DFT results

Q: What does r²SCAN on r²SCAN+rVV10 geometries give for an F atom (bonded to Ta; one of 4 alike) of intact adsorbed TaF5 on Ru(0001) with a quarter monolayer of atomic oxygen adsorbed at hcp hollows in a (2×2) arrangement (coverage 0.99 per nm²)?
A: The Bader charge on F in the ground state is -0.67 e, the Bader charge of F with the core hole (hole charge included) is 0.01 e, the screening electrons gained by the adsorbate with the core hole (Bader count, which overstates charge transfer) is 0.42 and the range of initial-state F 1s core-level shifts among like atoms (max − min) is 0.35 eV.

Task: estimate the binary-encounter-Bethe (BEB) theory on Hartree-Fock orbitals with an ωB97M-V threshold result for gaseous NiCl2(NH3) (name: amminedichloronickel) (remark: not checked against measurements; Hartree-Fock's electronic state may differ from DFT's).
Answer: total cross section for ionization by electron impact at 100 eV 11.6 Å², total cross section for ionization by electron impact at 200 eV 9.46 Å², total cross section for ionization by electron impact at 500 eV 5.81 Å² and total cross section for ionization by electron impact at 1000 eV 3.61 Å²

Q: What does rev-vdW-DF2 give for Rh(C2H4)2Cp adsorbed on Rh(111) precovered with 1.9 (Cp) per nm² (1.57 nm² cell)?
A: The q_Bader(ads) is -0.13 e, the work function shift upon adsorption is -0.17 eV and the largest harmonic frequency of the adsorbed species is 3106 cm-1.

Task: estimate the transition-state theory on RPBE//r²SCAN+rVV10 result for the etch step (*O)2SiF2 + H2O(g) → (*O)SiF2(OH) + *OH (H2O breaking the Si-O back bond; once the site has reacted with 1 HF) on hydroxylated α-cristobalite SiO2(101) with 4.9 single silanols per nm² (1.63 nm² cell) (remark: r2SCAN+rVV10 missed its lab check on barriers; a higher saddle may lie on the way).
Answer: log10 of the rate in s⁻¹ at which a free site reacts over the barrier with the gas at 1 Torr, 25 °C -17.3, log10 of the rate in s⁻¹ at which a free site reacts over the barrier with the gas at 1 Torr, 250 °C -9.2, log10 of the rate in s⁻¹ at which a free site reacts over the barrier with the gas at 1 Torr, 600 °C -4.8, common logarithm of the elementary-step rate constant in s⁻¹ at 25 °C, referenced to the adsorbed state -11.6, common logarithm of the elementary-step rate constant in s⁻¹ at 250 °C, referenced to the adsorbed state -1.4 and common logarithm of the elementary-step rate constant in s⁻¹ at 600 °C, referenced to the adsorbed state 4.0

Task: estimate the r2SCAN meta-GGA result for an O vacancy holding one H (charge 0; as H on metal; the missing O was bonded to 1 Ga and 2 Zn; nearest metals Ga at 1.6 Å, Zn at 2.1 Å, Zn at 2.9 Å, Zn at 3.1 Å and Zn at 3.5 Å) in non-crystalline Ga-Zn oxide of metal composition Ga:Zn = 1:5 (remark: not checked against measurements; a learned potential made the glass; this form is never the stable one in HSE06).
Answer: In, Ga and H hyperfine-induced ESR width (SD of the full spectrum about its centre) 1.0 mT, standard deviation of the full EPR spectrum due to In, Ga and H hyperfine splittings excluding the largest-contributing nucleus 0.7 mT and spin-density participation ratio normalised to a cell of about 150 atoms 0.052

Q: What does r²SCAN+rVV10 give for tetragonal (P42/nmc) HfO2 with La on 12.5% of the cation sites and compensating vacancies on 3.12% of the O sites, with the dopants clustered on neighbouring sites (stress-free, Hf28La4O62 cell) (remark: the tetragonal cell is distorted, and is tetragonal only on average)?
A: The mean Born dynamical charge of La is 4.19 e, the mean Born dynamical charge of Hf is 5.20 e and the mean Born dynamical charge of O is -2.62 e.

Q: What does LAK on r²SCAN geometries give for an O atom (bonded to 1 Ga and 2 Zn; 3.87 Å from the defect) at interstitial H (charge +1; as a hydroxyl; nearest metals Ga at 2.4 Å, Zn at 2.4 Å, Zn at 2.6 Å, Ga at 3.2 Å and Zn at 3.4 Å) in amorphous In-Ga-Zn-O (In:Ga:Zn = 1:3:6) (remark: such values missed their lab check; a learned potential made the glass)?
A: The electric quadrupole coupling constant C_Q of the O-17 nucleus is 3.77 MHz.

Task: estimate the rev-vdW-DF2 result for the reaction SiCl2I2* → SiCl2I* + I* on Si-terminated ZrSi2(021) (axes c < a < b) (remark: not checked against measurements).
Answer: energy change of the surface reaction, each species adsorbed on its own -1.76 eV